crystal, space group, case, method, remark, result
AlCl3 adsorbed on bare monoclinic HfO2(001), -, "coverage 0.95 per nm², intact", r²SCAN+rVV10, "the surface is metastable, as it has a lower form; at best metastable, as a reacted form is lower in r2SCAN+rVV10", deformation energy of the surface 2.05 eV; deformation energy of the adsorbate 2.52 eV; interaction energy of the deformed adsorbate and surface -8.22 eV; nonlocal dispersion term of the adsorption energy -0.50 eV; zero-point energy change on adsorption 0.06 eV; highest harmonic wavenumber of the adsorbate 653 cm-1
gas-phase reaction H2O + cyclo[NHSiH2NHSiH2] → NH2SiH2NHSiH2OH, -, second reactant: a molecular model of a silazane ring of two Si; surface modeled: silicon nitride, PW6B95-D3(BJ)//ωB97X-D3(BJ), not checked against measurements; a structure keeps a stray imaginary mode, "activation enthalpy at 298 K (from separated reactants, singlet path) 52.3 kJ/mol"
reaction CH2CHO* + O* → CHCHO* + OH* on the Mo(321) surface, -, -, r²SCAN+rVV10//rev-vdW-DF2, the same calculation in rev-vdW-DF2 missed its lab check, activation barrier from the separately adsorbed reactants 1.45 eV
ionization of C7H5O3⁻ to its conjugate base C7H4O3²⁻ and H⁺ in aqueous solution, -, "ligand, in any protonation state: salicylate", PBE0-D3(BJ)/SMD//B3LYP-D4 with 12 explicit outer waters, the method's mean absolute error on like measurements is 1.6 log units, pKa at 25 °C 11.3
amorphous indium gallium zinc oxide with an atomic ratio of In:Ga:Zn = 4:1:1, -, "In atom (bonded to 5 O; 3.13 Å from the defect) at interstitial H (charge +1; as a hydroxyl; nearest metals In at 2.4 Å, In at 2.6 Å, In at 2.7 Å, Zn at 2.7 Å and In at 3.1 Å)", r2SCAN, "such values missed their lab check, which had only other elements; a learned potential made the glass", quadrupole coupling C_Q of ¹¹⁵In 314 MHz; field-gradient asymmetry η 0.70
gaseous Ru(C2H4), -, name: (ethylene)ruthenium, binary-encounter-Bethe (BEB) theory on Hartree-Fock orbitals with an ωB97M-V threshold, not checked against measurements; Hartree-Fock's electronic state may differ from DFT's, total electron-impact ionization cross section at 8 eV 0.306 Å²; total electron-impact ionization cross section at 10 eV 1.11 Å²; total electron-impact ionization cross section at 12 eV 2.23 Å²; total electron-impact ionization cross section at 15 eV 4.02 Å²; total electron-impact ionization cross section at 20 eV 6.72 Å²; total electron-impact ionization cross section at 30 eV 10.1 Å²
bare C54-TiSi2(001), -, "surface Ti atom (bonded to H and 8 Si, and to C and Ga of the adsorbate; 0.1 Å above the adsorbate-free surface's top heavy atom) beside intact adsorbed GaMe3, coverage 0.64 per nm²", RPBE ΔSCF on r²SCAN+rVV10 geometries, "its lab check passed, but had no case like this; the thin slab distorts; the surface is metastable, as it has a lower form; its calibration, in a metal, may not carry over; at best metastable, as a reacted form is lower", "core-level Ti 2p3/2 binding energy (from the Fermi level, calibrated to one measured line) 454.01 eV"
gas-phase dissociation SiH2Et2 → SiHEt2 + H, -, -, CCSD(T)//ωB97X-D3(BJ), not checked against measurements, bond dissociation energy at 0 K 3.97 eV
Cu, #225, "Si_Cu-H_i pair, 108 atoms in the defect-free supercell", r2SCAN, not checked against measurements, "binding energy (of the most stable configuration found, positive if they attract) -0.005 eV"
anatase cell of 8 TiO2 units with 1 of its titanium atoms replaced by cerium, -, "stress-free, space group Cmm2, the ideal anatase cell's axes a ≤ b", r²SCAN+rVV10, "not checked against measurements; functionals give different space groups; the cell is polar, so this may be a frozen ferroelectric's response; includes local shifts around the defects", ionic polarization from formal charges 8.0 μC/cm²
bond cleavage in SiICH3* yielding CH3* and SiI* on a hexagonal MoSi2(10-11) surface terminated by Si atoms, -, -, harmonic transition-state theory on RPBE//rev-vdW-DF2, -, "log10 of the forward rate constant in s⁻¹ (200 °C) 0.4; log10 of the forward rate constant in s⁻¹ (300 °C) 2.5; log10 of the forward rate constant in s⁻¹ (400 °C) 4.0; log10 of the backward rate constant in s⁻¹ (300 °C, per site at unit coverages) -0.3"
porous organosilicate glass (SiCOH) with a CH3:Si ratio of 2:3 (Si27C18O45H54 model), -, "one H2O molecule, lowest-energy interstitial site of one cell, centre 2.69 Å from the nearest pristine host atom, shortest contact with the host H···O 1.99 Å", r²SCAN on r²SCAN+rVV10 geometries, not checked against measurements; the glass is a bond-switching model, "solution energy (from the free gas, negative if bound) -0.31 eV"
Mo(NH2)Cl2* rearrangement to Mo(HCl)(NH)Cl* over Mo/N-terminated β-Mo2N(001), -, -, rev-vdW-DF2, "this method missed its lab check; only an estimate, as no saddle converged", activation barrier from the adsorbed reactant 2.25 eV
aqueous cleavage of the Si-O bond of Si(OH)2-O in the ring Si(OH)2O(Si(OH)2O) (a cluster model of strained SiO2) by HF with H3O⁺, -, "3 additional explicit water molecules, 1 M preassociated etchant, associative pathway", ωB97M-V/C-PCM//B3LYP-D4, this method missed its lab check, "Gibbs energy of the reactant complex relative to the separated reactants (25 °C) 30.3 kJ/mol; Gibbs energy of the first transition state relative to the separated reactants (Si-F forms and 2 H transfers, 25 °C) 31.1 kJ/mol; Gibbs energy of the first intermediate relative to the separated reactants (adduct, 25 °C) -11.8 kJ/mol; Gibbs energy of the second intermediate relative to the separated reactants (adduct, 25 °C) -8.8 kJ/mol; Gibbs energy of the product complex relative to the separated reactants (25 °C) -90.3 kJ/mol"
amorphous SiCN:H dielectric whose H atomic fraction is 39% (represented by Si36N22C28H54), -, "reaction Si-N + H2 → Si-H + H-N of one molecule with one Si-N bond, at one 1.77 Å bond picked for a low product, with the attacked Si bonded to 1 H, 1 N and 2 C, and the leaving N to 1 H and 2 Si at angles of 114° and 121° to the bond", PBE0-D3(BJ) on r²SCAN+rVV10 geometries, the glass is a bond-switching model, "calculated gap of the cell at Γ (before the molecule comes) 5.49 eV; calculated gap of the cell at Γ (with the molecule beside it, before it reacts) 5.61 eV; calculated gap of the cell at Γ (at the transition state) 5.18 eV; calculated gap of the cell at Γ (in the product) 5.57 eV"
rhombohedral AlF3, -, "Co in an interstitial position (Co_i), best-case growth conditions for incorporation, μ_Co = 0 eV with the elemental standard state as zero", r²SCAN with HSE06 band edges, a lower state may be missing; not checked against measurements, formation energy with Fermi level at valence band top (charge +1) -2.27 eV; formation energy with Fermi level at valence band top (charge 0) 6.84 eV; formation energy with Fermi level at valence band top (charge -1) 15.41 eV; formation energy with Fermi level at valence band top (charge -2) 25.61 eV; formation energy with Fermi level in mid gap 2.99 eV
gas-phase dissociative electron attachment e⁻ + B(NMe3) → B⁻ + NMe3, -, -, B2GP-PLYP-D3(BJ)//ωB97X-D3(BJ), not checked against measurements, thermochemical threshold energy at 0 K 0.68 eV
amorphous TiO2 with 4.1×10¹⁴ OH/cm², -, "(2,4-dimethylpentadienyl)(ethylcyclopentadienyl)ruthenium adsorbed, supercell area of 1.46 nm²", r²SCAN+rVV10, one patch of a glass that a learned potential made, shortest distance from the molecule's Ru to the surface's H 2.54 Å; net Bader charge of the adsorbed molecule 0.10 e
PF3 adsorbed on CoSi2(110) exposing both Co and Si atoms, -, -, detailed balance with unit sticking on r²SCAN+rVV10//rev-vdW-DF2, the same calculation in rev-vdW-DF2 missed its lab check on binding energies, log10 of the desorption rate constant in s⁻¹ (200 °C) -1.5; log10 of the desorption rate constant in s⁻¹ (300 °C) 1.6; log10 of the desorption rate constant in s⁻¹ (400 °C) 3.8
"SiOCH model surface of methylated a-SiO2 (2.8 Si-CH3/nm², 1.4 OH/nm²)", -, "full inhibitor layer of phenylphosphonic acid (bound by PhPO3H2 + OH* → PC6H6O3* + H2O), 1.45 nm² supercell, coverage of 0.7 molecules/nm²", r²SCAN+rVV10, another form might fill its gaps; one patch of a glass that a learned potential made; the slab may have a lower form; this layer may not form, mean length of the O-Si bonds to the surface 1.65 Å; mean Bader charge of a molecule's largest adsorbed fragment -0.83 e; change in the cell's dipole moment from the uninhibited surface (positive if its positive end points outward) 0.39 e Å
amorphous InGaZnO4, -, "O atom (neighbours Ga at 1.80 Å (which has 4 O), Ga at 1.92 Å (5 O), In at 2.05 Å (6 O); 3.41 Å from the defect) at an O vacancy (charge +2; the missing O was bonded to 2 Ga and 1 Zn; nearest metals Ga at 2.3 Å, Zn at 2.6 Å, Ga at 3.0 Å, Ga at 3.4 Å and Zn at 3.4 Å), 1 eV broadening, energy scale calibrated to ZnO's measured peak", LAK with a full core hole on r²SCAN geometries, such values missed their lab check; a learned potential made the glass, onset of the O K-edge absorption (where the cross-section reaches 0.25 Mb) 532.34 eV; centroid of the O K-edge absorption (over 528 to 548 eV) 539.00 eV; peak energy of the O K-edge absorption (1st of 2 peaks) 534.7 eV; peak energy of the O K-edge absorption (2nd of 2 peaks) 539.3 eV
gas-phase dissociative ionization e⁻ + MnMe(CO)4 → Mn(CO)4 + CH3⁺ + 2 e⁻, -, -, PBE0-D3(BJ)//ωB97X-D3(BJ), not checked against measurements; a ground state's spin is unsure, thermochemical threshold energy at 0 K 12.04 eV
β-Si3N4, -, "Zn on the Si site (ZnSi), spin magnetic moments of 1 and 2 μB in charge states +1 and 0, respectively", DD-r²SCAN + one-dimensional multiphonon theory with HSE06 coupling, "the spin is unsure; a lower electronic state was found; one vibration describes it poorly; from an extrapolated curve; such values missed their lab check badly, and real capture can be far faster", direct multiphonon capture cross-section at 300 K (hole capture at charge 0) 4.1e-21 cm²
gaseous MoCp2Cl, -, name: chlorobis(cyclopentadienyl)molybdenum, ωB97M-V//ωB97X-D3(BJ), -, Mo 4d share of the extra electron's orbital in the relaxed anion 79 %; C 2p share of the extra electron's orbital in the relaxed anion 14 %; root-mean-square radius of the extra electron's orbital in the relaxed anion 1.6 Å